We ran r²SCAN on an O atom (bonded to 1 In, 1 Ga and 1 Zn at 1.91 to 2.13 Å) in a-InGaZnO4 at a low density of 5.53 g/cm³ (melt-quench model no. 2, without defects) (remark: such values missed their lab check; a learned potential made the glass) and found that its quadrupole coupling C_Q of ¹⁷O is 5.35 MHz and its field-gradient asymmetry η is 0.45.